Rh(CH2CHCH2)(CO)2* → Rh(CO)2* + CH2CHCH2* on Rh(211) precovered with 7.5 O atoms/nm², 1.07 nm² cell by harmonic transition-state theory on r2SCAN+rVV10//rev-vdW-DF2 (remark: the same calculation in rev-vdW-DF2 missed its lab check on clean surfaces' barriers; the layer rearranges into a higher form than its reference, and a lower one may exist; the slab's lower magnetic state isn't used; may be too fast, as any rise to the separated fragments isn't counted) => log10 of the forward rate constant in s⁻¹ (200 °C) 9.1, log10 of the forward rate constant in s⁻¹ (300 °C) 9.9, log10 of the forward rate constant in s⁻¹ (400 °C) 10.4, log10 of the reaction probability per collision from the gas (300 °C, if the layer doesn't block it) 0.0